Computed values

At the SevenNet-l3i5 (machine-learned potential) level, N substituting for O (5-fold site) in Li3TaO4 [P2/c] (1 in 16) shows a substitution energy of 5.09 eV.
At the optPBE-vdW level, Al substituting for Sn in half-Heusler TaCoSn [F-43m] (1 in 8) shows a substitution energy of 0.28 eV.
At the HSE06 level, the Si_Sb defect (8-fold site) in niobium aluminum antimonide Nb2AlSb3 [#115] (1 of 24 replaced) shows a substitution energy of -0.60 eV.
According to optPBE-vdW, the Sb_Ge defect (next to 6 Hf and 3 Pd) in hafnium palladium germanide HfPdGe [#157] (1 of 9 replaced) (remark: doubtful: it includes the strain energy of another functional's geometry) has a substitution energy of 0.87 eV.